DFT results

Within HSE, a Zr atom (bonded to 7 O at 2.01 to 2.72 Å; 3.9 Å from the defect's centre; 1.6 Å into the amorphous ZrO2 from the interface) at interstitial H (charge +1; 1.6 Å into the amorphous Al2O3 from the interface) in a stack of amorphous ZrO2/amorphous Al2O3 heterostructure (remark: one small model of the interface) is found to have an IAO partial charge on Zr in the ground state of 1.64 e.

The N_O–P_Si pair in quartz (SiO2) (space group P3_221) (lowest-energy structure taken separately for each charge) was studied in r²SCAN (remark: not checked against measurements), where its lowest eigenvalue of the elastic dipole tensor in charge state 0 (positive for lattice expansion) equals -2.7 eV, its middle principal value of the elastic dipole tensor Pij at q = 0 (positive = expands the crystal) equals -0.9 eV and its highest principal component of the elastic dipole tensor, P_max (charge state 0, positive for expansion of the host) equals 0.7 eV.

Within PBE0-D3(BJ), the gas-phase reaction Mg(EtCp)2 + HF → Mg(EtCp)F + EtCpH is found to have a modulus of the imaginary harmonic frequency of the transition structure of 638 cm⁻¹, an interatomic distance between fluorine and hydrogen in the transition state, for the bond that breaks of 1.141 Å, an interatomic distance between magnesium and carbon in the transition state, for the bond that breaks of 3.152 Å, an interatomic distance between carbon and hydrogen in the transition state, for the bond that forms of 1.434 Å and an interatomic distance between magnesium and fluorine in the transition state, for the bond that forms of 1.932 Å.

wurtzite Al0.75Sc0.25N doped with 8.33% B on the cation sites ((0001) layer, -3% biaxial strain, one quasi-random Al32Sc12B4N48 structure, lowest polarization-inversion path found with no constraint on the path, 48 formula units) was studied in GGA-PBEsol (remark: not checked against measurements), where its polarization reversal barrier equals 45.4 meV per formula unit.